| Compound | Symmetry | Case | Theory | Remark | ΔH<sub>f</sub> [eV atom⁻¹] | experiment |
|---|---|---|---|---|---|---|
| tetragonal Fr<sub>2</sub>AsOF<sub>5</sub> | I4mm | - | DFT-LDA | - | -2.5 | - |
| monoclinic TiSnPtS<sub>6</sub> | Cm | - | r2SCAN meta-GGA | doubtful: it includes the strain energy of another functional's geometry | -0.8 | - |
| Hg2ZnSe3 | P-3m1 | - | DFT (PBEsol) | - | -0.2 | - |
| MoPt2Se5Te | P3m1 | - | rVV10 | - | -0.3 | - |
| rhombohedral Ni<sub>2</sub>Se<sub>3</sub> | R-3m | - | TM | doubtful: it includes the strain energy of another functional's geometry | -0.2 | - |
| Lu2ScAlO6 | C2/m | - | vdW-DF2 | - | -3.7 | - |
| trigonal TiSn<sub>3</sub>SSe<sub>7</sub> | P3m1 | - | PET-OMat-S (machine-learned potential) | doubtful: it includes the strain energy of another functional's geometry | -0.5 | - |
| Ni8Sb2P | C2/m | - | HSE06 hybrid DFT | - | -0.3 | - |
| orthorhombic Cu<sub>3</sub>SeF<sub>8</sub> | C222 | - | DFT (PBEsol) | - | -1.3 | - |
| Ni7Cd | Fm-3m | - | r2SCAN meta-GGA | doubtful: it includes the strain energy of another functional's geometry | 0.1 | - |
| monoclinic La<sub>4</sub>SbP<sub>2</sub>Se | P2/m | - | MS0 | - | -1.7 | - |
| rhombohedral Sc<sub>3</sub>FeSe<sub>6</sub> | R-3 | - | DFT (PBEsol) | - | -1.2 | - |
| orthorhombic Cs<sub>2</sub>BaClI<sub>3</sub> | Immm | - | BEEF-vdW | - | -2.0 | - |
| monoclinic LuNbSe<sub>4</sub> | C2/c | - | r2SCAN-L | doubtful: it includes the strain energy of another functional's geometry | -1.2 | - |
| monoclinic Ti<sub>2</sub>Mo | C2/m | - | DFT (PBEsol) | - | -0.1 | - |
| Fe5Ga2Al | I4/mmm | spins ferromagnetic | rMS-RPBEl | doubtful: it relaxed to a cell whose proportions differ from the given one's by over 8% | -0.2 | - |
| rhombohedral VHg | R-3m | - | r2SCAN meta-GGA | not the ground state; doubtful: it relaxed to a cell whose proportions differ from the given one's by over 8% | 0.3 | - |
| cubic TaRhNi<sub>4</sub> | F-43m | - | HSE06 hybrid DFT | - | -0.2 | - |
| Sc5Ag4Li | P4/mmm | - | r2SCAN meta-GGA | - | -0.2 | - |
| orthorhombic MnAlSi | Pnma | - | DFT (PBEsol) | - | -0.4 | - |
| TePCl | P3m1 | - | rev-vdW-DF2 | - | -0.2 | - |
| hexagonal LuIn<sub>2</sub> | P6/mmm | - | DFT (PBEsol) | - | -0.4 | - |
| SrPd2Pb2 | P4/nmm | - | r2SCAN meta-GGA | - | -0.6 | - |
| monoclinic Cu<sub>2</sub>SnTe<sub>3</sub> | Cm | Cm-type ordering | HSE06 hybrid DFT | doubtful: it includes the strain energy of another functional's geometry | -0.2 | Cu2SnTe3 (phase not stated): formation enthalpy = -118.7 kJ/mol, or -0.205 eV/atom (298 K, EMF) |
| monoclinic LiMnI<sub>4</sub> | P2/m | - | rev-vdW-DF2 | - | -0.9 | - |
| tetragonal Sc<sub>4</sub>Al<sub>2</sub>O | I4/mmm | - | OFR2 | doubtful: it includes the strain energy of another functional's geometry | -1.1 | - |
| rhombohedral Pt<sub>5</sub>Ni<sub>3</sub> | R-3m | - | DFT (PBEsol) | - | 0.0 | - |
| SnAu | R-3m | - | HSE06 hybrid DFT | doubtful: it relaxed to a cell whose proportions differ from the given one's by over 8% | -0.1 | SnAu (Δ, P63/mmc): formation enthalpy = -30.45 kJ/mol (273 K) |
| MgAg2SnTe4 | Aem2 | - | SCAN | doubtful: it includes the strain energy of another functional's geometry | -0.3 | - |
| Cs2NaNbOF5 | I4mm | - | DFT-LDA | doubtful: it includes the strain energy of another functional's geometry | -3.2 | - |
| cubic K<sub>3</sub>WO<sub>4</sub>F | P-43m | - | r2SCAN meta-GGA | - | -2.5 | - |
| orthorhombic Ag<sub>2</sub>In<sub>4</sub>BiSbS<sub>4</sub> | C222 | - | HSE06 hybrid DFT | - | -0.3 | - |